Simulation summary

Within AM05, TiNi3 (I4/mmm) is found to have a density of states within about 0.2 eV of the Fermi level of 0.838 states/eV per atom and a mean Fermi velocity of 2.078 10⁵ m/s.

The (110) face of Mn₃Co₅Ni₂ (P4/mmm, #123) (slab thickness = 3.4 Å) was studied in BEEF-vdW (remark: not the ground state), where its density of states within about 0.2 eV of the Fermi level equals 1.001 states/eV per atom, its spin polarisation near the Fermi level equals -45.70 % and its largest spin moment on one atom equals 3.755 μB.

CoPt2 (I4/mmm) was studied in v2-sregTM, where its density of states within about 0.2 eV of the Fermi level equals 0.755 states/eV per atom, its mean Fermi velocity equals 4.898 10⁵ m/s, its spin polarisation near the Fermi level equals -43.72 % and its largest spin moment on one atom equals 2.079 μB.

Within PBEsol+SOC, MgSc₂Ir (Fm3̄m, #225) is found to have a density of states within about 0.2 eV of the Fermi level of 0.760 states/eV per atom and a mean Fermi velocity of 2.722 10⁵ m/s.

Within r²SCAN+rVV10, SrNiGe₃ (I4mm, #107) is found to have a density of states within about 0.2 eV of the Fermi level of 0.319 states/eV per atom.

The (010) surface of HfZr2N (Immm) (8.8 Å film) was studied in DFT-PBEsol, where its density of states within about 0.2 eV of the Fermi level equals 0.823 states/eV per atom.

The (101) face of YSc₂Ir₃ (P4/mmm, #123) (slab thickness = 12.3 Å) was studied in SOGGA (remark: doubtful), where its density of states within about 0.2 eV of the Fermi level equals 0.484 states/eV per atom.

The (100) surface of MnCo5Zn2 (I4/mmm) (8.0 Å film) was studied in DFT-PBEsol, where its density of states within about 0.2 eV of the Fermi level equals 1.139 states/eV per atom, its spin polarisation near the Fermi level equals -43.80 % and its largest spin moment on one atom equals 3.310 μB.

A (100) film of HfZrTa2Si2 (about 8 Å thick) was studied in vdW-DF-cx, where its density of states within about 0.2 eV of the Fermi level equals 1.013 states/eV per atom.

A film with its surfaces parallel to the (100) planes of BaAu₃Ge (slab thickness of about 12 Å, indexed in the ordered cell, Au atoms nearest the surface replaced with Zn) was studied in DFT (r2SCAN), where its density of states within about 0.2 eV of the Fermi level equals 0.377 states/eV per atom.

Within DFT (r2SCAN), the (100) face of MnFe₂Ni₃ (C2/m, #12) (slab thickness = 7.4 Å) is found to have a density of states within about 0.2 eV of the Fermi level of 0.805 states/eV per atom, a spin polarisation near the Fermi level of -56.99 % and a largest spin moment on one atom of 3.716 μB.

A film with its surfaces parallel to the (100) planes of MgPtIn (roughly 14 Å in thickness, outermost In sites occupied by Sn) was studied in BEEF-vdW, where its density of states within about 0.2 eV of the Fermi level equals 0.396 states/eV per atom.